Computed values

DFT-r2SCAN run on PtNi5Al6 [Cmmm] finished: formation energy per atom = -0.73 eV per atom
SevenNet-0 (machine-learned potential) run on Ir6Zn3AlGa2 [Cmmm] finished: formation energy per atom = -0.39 eV per atom
PET-OMat-S (machine-learned potential) run on Hf2Zr2VSe10 (hafnium zirconium vanadium selenide) [C2/m] (remark: doubtful: it includes the strain energy of another functional's geometry) finished: formation energy per atom = -1.18 eV per atom
DFT-HSE06 run on InGa3Al2N6 [P31m] finished: formation energy per atom = -0.76 eV per atom